Computed values

We ran DFT-r2SCAN on BiAlCo2Nb2 [I-42d, #122] and found that its maximum phonon wavenumber is 358 1/cm, its average phonon frequency ⟨ω⟩ is 210 1/cm, its first-moment Debye temperature is 403 K, its widest gap in the phonon density of states is 0 1/cm, its energy of zero-point lattice vibrations is 39.0 meV atom⁻¹ and its specific heat capacity at constant volume c_V (T = 298 K) is 0.252 J/(g K).
When OsTb6I10 [P-1, #2] is calculated with r2SCAN+rVV10 (remark: may be too low, without LO-TO splitting), the maximum phonon wavenumber is 189 1/cm.
We ran DFT-r2SCAN on Ca4TbO(BO3)3 [Cm] and found that its maximum phonon wavenumber is 1367 1/cm, its highest zone-center longitudinal optical phonon frequency is 1363 1/cm, its average phonon frequency ⟨ω⟩ is 464 1/cm, its first-moment Debye temperature is 890 K, its widest gap in the phonon density of states is 280 1/cm and its energy of zero-point lattice vibrations is 86.3 meV atom⁻¹.
We ran DFT-r2SCAN on SrBON [P21/c, #14] and found that its maximum phonon wavenumber is 1344 1/cm, its highest zone-center longitudinal optical phonon frequency is 1344 1/cm, its average phonon frequency ⟨ω⟩ is 517 1/cm, its first-moment Debye temperature is 992 K, its widest gap in the phonon density of states is 177 1/cm and its energy of zero-point lattice vibrations is 96.2 meV atom⁻¹.
When MoTiZrO6 [Pc, #7] is calculated with r2SCAN+U, the maximum phonon wavenumber is 784 1/cm, the average phonon frequency ⟨ω⟩ is 366 1/cm, the first-moment Debye temperature is 703 K, the widest gap in the phonon density of states is 47 1/cm, the energy of zero-point lattice vibrations is 68.1 meV atom⁻¹ and the specific heat capacity at constant volume c_V (T = 298 K) is 0.515 J/(g K).
We ran DFT-r2SCAN on In3P2O8 [I-43d, #220] and found that its maximum phonon wavenumber is 1113 1/cm, its highest zone-center longitudinal optical phonon frequency is 1113 1/cm, its average phonon frequency ⟨ω⟩ is 430 1/cm, its first-moment Debye temperature is 825 K, its widest gap in the phonon density of states is 295 1/cm and its energy of zero-point lattice vibrations is 80.0 meV atom⁻¹.
When ZnSeF [C2] is calculated with DFT-r2SCAN, the maximum phonon wavenumber is 529 1/cm, the highest zone-center longitudinal optical phonon frequency is 529 1/cm, the average phonon frequency ⟨ω⟩ is 195 1/cm, the first-moment Debye temperature is 374 K, the widest gap in the phonon density of states is 81 1/cm and the energy of zero-point lattice vibrations is 36.3 meV atom⁻¹.
When Ga2Co3Y [P6/mmm, #191] is calculated with DFT-r2SCAN, the maximum phonon wavenumber is 292 1/cm, the average phonon frequency ⟨ω⟩ is 168 1/cm, the first-moment Debye temperature is 323 K, the widest gap in the phonon density of states is 0 1/cm, the energy of zero-point lattice vibrations is 31.3 meV atom⁻¹ and the specific heat capacity at constant volume c_V (T = 298 K) is 0.348 J/(g K).